Calculations on the reaction Y-O-H* + SiH(NMe2)3 → Y-O-SiH(NMe2)2* + HNMe2 (next cycle's ligand exchange; following O-H* + YCp3 → O-Y(C5H5)2* + CpH and then O-Y(C5H5)2* + H2O → O-Y(C5H5)(OH)* + CpH and then O-Y(C5H5)(OH)* + H2O → O-Y(OH)2* + CpH; the grafted Y is bonded to three O and one OH of the surface) on α-cristobalite SiO₂(101) with a single-silanol surface concentration of 4.9 × 10¹⁴ cm⁻² (in-plane supercell area of 1.63 nm²) with r2SCAN+rVV10 (remark: this method missed its lab check on barriers; a barrierless path may exist; a higher saddle may lie on the way; a surface group had already gained or lost an atom, unlike in the equation; the reference surface relaxed to a lower form; the starting fragment isn't quite the equation's) yield an E_act (adsorbed reactants → TS) of 1.13 eV, a transition-state energy relative to the separated reactants of -0.08 eV, a transition-state energy relative to the adsorbed products of 1.12 eV and an overall barrier Eb (biggest climb from any state to a downstream state, up to and including desorption) of 1.13 eV.